First-principles data

formula  space group  functional  enthalpy of formation [eV/atom]  experimental value
tetragonal Mg₂CeSi₂  P4/mmm, No. 123  r2SCAN  -0.5  -
wurtzite AlN  P63mc  r2SCAN  -1.6  formation enthalpy = -318 kJ/mol (hexagonal, 298 K)
tetragonal Ga₂Mg₂Ce  P4/mmm, No. 123  r2SCAN  -0.4  -
Ga27As26S  F-43m  r2SCANh  -0.5  -
cubic ordered ZnTe₀.₀₆₂₅S₀.₉₃₇₅  I-43m, No. 217  r2SCAN  -0.9  -
Sr2AuO2I  R-3m  r2SCAN+rVV10  -2.1  -
orthorhombic Os₃ScB₄  Cmcm, No. 63  r2SCAN+rVV10  -0.5  -
cubic ordered Hf₀.₅Zr₀.₅Os  Fm-3m, No. 225  r2SCAN  -0.7  -
cubic Si₃₁Bi  I-43m, No. 217  r2SCAN  0.1  -
cubic AuCu₂₆  Fm-3m, No. 225  r2SCAN  0.0  -